* tetragonal ScHf4N4 [I4/m]: r2SCAN+SOC density of states N(E) averaged over approximately EF ± 0.4 eV 0.330 states/eV per atom